| Compound | Symmetry | Case | Functional | Remark | Result |
|---|---|---|---|---|---|
| bare molybdenum(110) | - | reaction [C5H7O2]* + Mo(C6H6)2 → [C5H7O2]Mo(C6H6)* + C6H6 at a full inhibitor layer of acetylacetone (enol) (bound by Hacac → C5H7O2* + ½ H2; 3.3 per nm²), less one molecule per cell,, 10 Pa gas pressure, 1.54 nm² cell | transition-state theory on optB88-vdW//r2SCAN+rVV10 | not checked against measurements; from a constrained structure, not a true saddle; the constraint may raise the top; with estimated vibrations | common logarithm of the forward reaction rate coefficient (per second, from the adsorbed state) at 250 °C -9.6 |
| hydroxylated alpha-Al$_{2}$O$_{3}$ (0001) carrying 15.3 × 10¹⁴ bridging OH/cm² | - | band of the O-H stretch of hydrogen-bonded OH bonded to two Al (one mode per cell) at the reacting site before the step O-H* + Hf(OMe)4 → O-Hf(OMe)3* + MeOH, supercell cross-section 1.4 nm² | DFT (PBEsol) | not checked against measurements | absolute IR intensity A per cell (E-field perpendicular to the surface) 0.3 km/mol |
| gaseous GaH | - | name: gallium monohydride | ωB97M-V//ωB97X-D3(BJ) | - | proportion of Ga 4p character in the vertically ionised molecular orbital 37 %; proportion of H 1s character in the vertically ionised molecular orbital 33 %; proportion of Ga 4s character in the vertically ionised molecular orbital 25 %; fraction of the vertically ionized orbital outside the occupied free-atom shells 5 %; RMS radius of the vertically ionized orbital 1.7 Å |
| H$_{2}$O + I → HI + OH reaction with all species adsorbed on W(110) | - | - | r2SCAN+rVV10//rev-vdW-DF2 | not checked against measurements | ΔE of reaction with adsorbates at infinite separation 1.13 eV |
| interstitial hydrogen in amorphous gallium zinc oxide (Ga:Zn = 1:5) | - | Δμ = 0 relative to ½H$_{2}$, E$_{F}$ = CBM, sample 6 with 150 atoms | hybrid DFT (HSE06) | a learned potential made the glass; not checked against measurements; corrected for the glass's own relaxation | ΔE$_{f}$ of the most stable configuration among the sites, q = +1 -0.96 eV |
| InGaZnO4 | P2/m | Se on O's site, with its cations ordered, on the O site with 2 Ga + 2 Zn neighbours at a mean 2.03 Å, net spin 0 μB at charge +2 and 1 μB at charge +1 | DD-r2SCAN | one charge is never the lowest (negative U); one vibration describes it poorly; such barriers missed their lab check, and real ones can be far lower | classical activation energy for hole capture at charge +1, from the CC diagram 0.01 eV |
| wurtzite AlN alloyed with Y at 8.33% of the cation sites | - | (0001) film, ε$_{xx}$ = ε$_{yy}$ = -2%, single SQS cell (Al$_{44}$Y$_{4}$N$_{48}$) | DFT (PBEsol) | not checked against measurements | unit-cell parameter a 3.111 Å; lattice constant c 5.099 Å |
| TiN (100), bare | - | reaction [C6H4N3]* + Ru(EtCp)2 → EtCp* + [C6H4N3]Ru(EtCp)* (Ru(EtCp)2 = bis(ethylcyclopentadienyl)ruthenium) at a full inhibitor layer of benzotriazole (bound by benzotriazole → C6H4N3* + ½ H2; 5.0 per nm²), 10 Pa gas pressure, 1.78 nm² cell | transition-state theory on optB88-vdW//r2SCAN+rVV10 | not checked against measurements; a surface atom is drawn up, over an unknown barrier; from a constrained structure, not a true saddle; its electronic state is in doubt; the final products' energy is unknown; with estimated vibrations | log10(net TOF / s⁻¹) at 150 °C, without competing reactions -141.4; log10(net TOF / s⁻¹) at 250 °C, without competing reactions -114.6; log10(net TOF / s⁻¹) at 350 °C, without competing reactions -96.3 |
| 4H-SiC | P6$_{3}$mc | vacancy-fluorine pair (V$_{Si}$–F$_{C}$), 4H polytype, charge +1, spin 1, on the hexagonal site of Si and the quasi-cubic site of C, about Cs symmetry, nucleus: Si with 4 C at 1.83 to 1.91 Å, 1.83 Å from the atom with the most spin, mean of 2 alike, the lower in isotropic coupling's size of 2 such | PBEsol on HSE06 geometries | - | integrated spin magnetization in the atom's Voronoi volume 0.011 electrons |
| nitrogen incorporated in place of oxygen in an amorphous In-Zn-O network (In-to-Zn ratio of 2 to 1) | - | oxygen position formerly bound to indium at 2.11, 2.14 and 2.16 Å and zinc at 2.39 Å, Fermi level at the bottom of the conduction band, relative to half a molecule each of N$_{2}$ and O$_{2}$ | DFT (r2SCAN) | a learned potential made the glass; not checked against measurements, and a related check on crystals missed; one site in one model; in a larger cell the conduction band may take its electrons | defect formation energy E^f[X^q] for q = +1 4.88 eV; defect formation energy E^f[X^q] for q = -1 5.17 eV |
| clean C54-TiSi$_{2}$(001) | - | tricarbonyl(trimethylenemethane)ruthenium adsorbed on a full inhibitor layer of butylphosphonic acid (bound by BuPO3H2 → PC4H10O3* + H*; 3.8 per nm²), less one molecule per cell,, simulation cell cross-section 1.57 nm² | transition-state theory on rev-vdW-DF2//r2SCAN+rVV10 | not checked against measurements; the slab has a lower form; with estimated vibrations | log10 of the rate coefficient for molecular desorption in s⁻¹ at 150 °C 12.4 |
| CHF$_{3}$ adsorbate on a hydroxylated monoclinic ZrO$_{2}$($\bar{1}$11) surface with a bridging OH coverage of 4.5 per nm² | - | molecular adsorption, coverage 0.75 nm⁻² | r2SCAN+rVV10 | - | adsorbate net charge from Bader analysis -0.03 e; adsorbate-induced shift of the vacuum level 0.03 eV |
| rutile SnO$_{2}$ | P4$_{2}$/mnm | silver on the tin site (Ag$_{Sn}$) | DFT (r2SCAN) | the spin is unsure | no. of unpaired e⁻ (charge +1) 0.0; no. of unpaired e⁻ (charge 0) 1; no. of unpaired e⁻ (charge -1) 2; Ag site-projected magnetic moment inside the PAW augmentation sphere, defect charge 0 0.34 μ_B; Ag site-projected magnetic moment inside the PAW augmentation sphere, defect charge -1 0.82 μ_B |
| initially bare Al(111), after adsorbing 29.0 F per nm² | - | removal of one surface atom as AlF(g), 0.83 nm² cell | r2SCAN+rVV10 | not checked against measurements; a rebuilt layer, which a real surface needn't reach; an upper bound | ΔE$_{rem}$ (minimum over sites found, any ligands supplied by the surface) 5.05 eV |
| NaCl-type YS | - | - | RPBE + Boltzmann transport | the same calculation in r2SCAN missed its lab check; the mean free path is too short for Boltzmann transport to be reliable | intrinsic (phonon-limited) resistivity ρ at 295 K 30.1 μΩ cm; intrinsic (phonon-limited) resistivity ρ at 373 K 38.4 μΩ cm; intrinsic (phonon-limited) resistivity ρ at 673 K 68.4 μΩ cm |
| 2×1 Si(001) surface (clean except at the reaction site) | - | band of the Ge-Cl stretch of Cl bonded to Ge (one mode per cell) at the reacting site before the step Cl* + H* → HCl(g) (at neighbouring atoms of two dimers in one row (Ge-Cl and Ge-H)), supercell cross-section 2.4 nm² | r2SCAN+rVV10 | not checked against measurements; this method's intensities are noisy on Si and Ge, and weak ones by twofold or more | absolute IR intensity A per cell (E-field perpendicular to the surface) 16 km/mol |
| AlMe2Cl adsorbed on amorphous SiO2 with 4.1 F per nm² | - | molecular adsorption, coverage 0.69 nm⁻² | RPBE-D3//r2SCAN+rVV10 | not checked against measurements; one small patch, and a learned potential made the glass; the surface is metastable, as it has a lower form; at best metastable, as a reacted form is lower in r2SCAN+rVV10 | adsorption energy relative to ½ [AlMe2Cl]2 0.10 eV |
| a shorted capacitor of wurtzite Al0.67Sc0.33N (0001) between RuO2-ended SrRuO3(001) electrodes | - | 8 cation planes thick, ordered alloy with zigzag chains of the rarer cation, cubic perovskite SrRuO3 strained to fit the film, single domain, at the interface that the polarization points away from | r2SCAN+rVV10 | not checked against measurements; the electrode is strained by up to 6.2%; an electrode reconstructed; an interface reacted | number of contacts per unit area between film Al and electrode Ru atoms 4.8 per nm²; closest Al(film)···Ru(electrode) contact 2.88 Å; mean interfacial bond length between film Al and electrode Ru 3.03 Å; number of contacts per unit area between film N and electrode Sr atoms 3.6 per nm²; closest N(film)···Sr(electrode) contact 2.88 Å; mean interfacial bond length between film N and electrode Sr 2.97 Å |
| gas-phase dissociation 2-C5F8⁺ → CF3CFCCCF3 + F⁺ | - | parent molecule: octafluoro-2-pentyne | ωB97M-V//ωB97X-D3(BJ) | not checked against measurements | dissociation energy at 0 K 10.18 eV |
| polar orthorhombic (Pca21) Hf$_{0.5}$Zr$_{0.5}$O$_{2}$ with Lu on 12.5% of the cation sites and Ta on 12.5% of the cation sites | - | fully relaxed, one Hf$_{12}$Zr$_{12}$Lu$_{4}$Ta$_{4}$O$_{64}$ special quasirandom structure (SQS), single-domain, x_1 along the long axis and x_3 along P, with P referenced to fluorite | DFT (LDA) | not checked against measurements | piezoelectric charge constant d33 -3.0 pm/V; piezoelectric charge constant d31 -1.7 pm/V; piezoelectric charge constant d32 -2.0 pm/V; piezoelectric charge constant d15 -2.0 pm/V; piezoelectric charge constant d24 8.4 pm/V; thin-film piezoelectric coefficient d33,f along c, substrate-clamped -4.26 pm/V |
| amorphous oxide with a metal composition of In:Ga:Zn = 3:1:2 | - | O atom (bonded to 2 In and 1 Ga at 1.85 to 2.20 Å), quenched sample no. 3, free of defects | HSE06 on r2SCAN geometries | such values missed their lab check; a learned potential made the glass | ¹⁷O NMR quadrupolar coupling parameter C_Q 5.29 MHz |
| gaseous TiCpMe2⁻ | - | triplet, anion of: (cyclopentadienyl)dimethyltitanium | ωB97M-V//ωB97X-D3(BJ) | the singlet is spin-contaminated, so the true gap is probably about twice this | electronic energy of the singlet state with respect to the triplet state 0.26 eV |
| the aqueous cleavage of the B-N bond of B(NH2)(OH)-NHB(NH2)2 (a cluster model of boron nitride) by acid hydrolysis with H3O⁺ | - | 3 further explicit waters, etchant at 1 mol/L, associative path | ωB97M-V/SMD//B3LYP-D4 | this method missed its lab check; probably overstates the barrier, as another protonated group would leave first | gas-phase electronic contribution to the activation free energy at 25 °C 60.8 kJ mol⁻¹; solvation part of ΔG$_{act}$ (continuum model, T = 25 °C) -7.2 kJ mol⁻¹; zero-point energy contribution to the Gibbs free energy of activation at 25 °C -12.2 kJ mol⁻¹; ΔH$_{therm}$ contribution to ΔG‡(25 °C) -4.6 kJ mol⁻¹; entropic contribution (−TΔS‡) to the Gibbs free energy of activation at 25 °C 9.0 kJ mol⁻¹ |
| gas-phase reaction Hf(CH3O)(MeCp)2(CH3) + cyclo[NHSiH2NHSiH2] → Hf(cyclo[NSiH2NHSiH2])(CH3O)(MeCp)(CH3) + MeCpH | - | second reactant: a molecular model of a silazane ring of two Si; surface modeled: silicon nitride; MeCpH: 1-methylcyclopentadiene | transition-state theory with Eckart tunneling on ωB97M-V//ωB97X-D3(BJ) | not checked against measurements; a structure keeps a stray imaginary mode | log10 of the fraction of collisions leading to reaction at 100 °C (high-pressure limit) -21.2; log10 of the fraction of collisions leading to reaction at 200 °C (high-pressure limit) -18.2; log10 of the fraction of collisions leading to reaction at 300 °C (high-pressure limit) -16.1; log10 of the fraction of collisions leading to reaction at 400 °C (high-pressure limit) -14.6 |
| gas-phase reaction SiH3(nPr) → SiH4 + propene | - | - | transition-state theory on r2SCAN-D4//PBE0-D3(BJ) | not checked against measurements | log10 of the high-pressure-limit rate constant in s⁻¹ at 200 °C -19.7; log10 of the high-pressure-limit rate constant in s⁻¹ at 300 °C -14.0; log10 of the high-pressure-limit rate constant in s⁻¹ at 400 °C -9.9 |
| amorphous HfO2 on amorphous SiO2 | - | O atom (bonded to 3 Hf at 2.02 to 2.40 Å; 3.8 Å from the defect's centre; 4.3 Å into the amorphous HfO2 from the interface) at a regular Hf atom (as a self-trapping site) (charge -1; spin moment 1 μB; 2.0 Å into the amorphous HfO2 from the interface) in a stack | PBEsol ΔSCF on HSE06 geometries | atoms' shifts narrowly missed their lab check; one small model of the interface; the mean of any spin-split line; includes a wider rearrangement of the stack | O 1s core-level shift relative to the same atom in the defect-free structure -0.20 eV |
| amorphous oxide with a metal composition of In:Ga:Zn = 2:1:3 | - | In atom (bonded to 6 O; 3.52 Å from the defect) at an O vacancy (charge 0; the missing O was bonded to 2 In and 1 Zn; nearest metals Zn at 1.7 Å, In at 1.9 Å, In at 2.1 Å, In at 3.3 Å and Zn at 3.5 Å) | DFT (r2SCAN) | not checked against measurements; a learned potential made the glass; it may ionize in a larger cell; with the core hole its sign may differ | initial-state indium 1s core-electron binding energy minus its mean value in the film without defects 0.23 eV; initial-state chemical shift of the In 1s XPS binding energy from the same atom's defect-free value 0.13 eV |
| (2×2)-O/Ru(0001) (0.25 ML, hcp hollow) | - | C atom (in CH3O3S; bonded to 3 H and S) of reacted MeSO3H (split into CH3O3S (on Ru) and H (on O)), surface concentration Γ = 0.99 nm⁻² | r2SCAN ΔSCF on r2SCAN+rVV10 geometries | not checked against measurements; other products may be lower | initial-state part of the C 1s shift (relative to C bonded to 3 H and S in gaseous MeSO3H, after adding the adsorbate-free surface's work function) 1.20 eV |
| gas-phase dissociative ionization e⁻ + HfBr(NMe2)3 → HfBr(NMe2)2 + NMe2⁺ + 2 e⁻ | - | - | B2GP-PLYP-D3(BJ)//ωB97X-D3(BJ) | not checked against measurements; a ground state's spin is unsure; the ion is taken intact, though it has a lower isomer | E$_{th}$ (thermochemical, 0 K) 13.14 eV |
| layered hexagonal ZnO doped with 16.7 cat% Mg, held flat | - | +3% biaxial strain relative to the wurtzite phase's (0001) plane, one Zn$_{40}$Mg$_{8}$O$_{48}$ SQS cell | r2SCAN+rVV10 | - | volume per cation site 21.86 Å³; c/a 1.369; σ$_{∥}$ (mean in-plane stress, tensile positive) -8.7 GPa |
| gaseous N(OH) | - | name: hydroxonitrogen | PBE0-D3(BJ)//ωB97X-D3(BJ) | the singlet is spin-contaminated, so the true gap may differ much | electronic energy of the singlet state with respect to the triplet state 0.37 eV |
| gaseous octamethylcyclotetrasiloxane (OMCTS) | - | Si atom (bonded to 2 O and 2 C; one of 4 alike), free molecule | r2SCAN ΔSCF on r2SCAN+rVV10 geometries | - | Si 2p3/2 ionization potential (IP, relative to vacuum, aligned to one experimental line) 106.89 eV; Si 2p3/2 chemical shift referenced to the silicon atom bonded to 4 H in the free SiH$_{4}$ molecule -0.21 eV; initial-state contribution to the Si 2p3/2 core-level shift relative to Si bonded to 4 H in gas-phase SiH$_{4}$ 0.25 eV; screening contribution to the Si 2p3/2 binding energy shift with respect to Si bound to 4 H atoms in gaseous SiH$_{4}$ -0.46 eV |